Simulation summary

| Crystal | Method | Relative total energy (R3m phase taken as zero) [meV/atom] |
|---|---|---|
| 3C-carborundum | GFN1-xTB (tight binding) | -18.94 |